{"compound": "ZnSnF6", "space_group": "R-3", "system": "+1.5% biaxial strain in the (0001) plane", "method": "DD-RSH-CAM", "calculated VBM–CBM gap [eV]": 10.77}
{"compound": "CsPbCO3F", "space_group": "P-6m2, hexagonal", "method": "RPA@r2SCAN", "formation enthalpy [eV per atom]": -1.90}